Calculated properties

According to SevenNet-0 (machine-learned potential), tetragonal Al$_3$ZnNi$_3$Fe (space group P4mm, #99) has a wavenumber of the lowest-lying optical phonon at the Brillouin zone centre (negative if imaginary) of 89.57 cm⁻¹.
At the r2SCAN level, a (100) film of BaMgGe (about 12 Å thick, with In for the outermost Mg) shows a calculated band gap of 0.0 eV.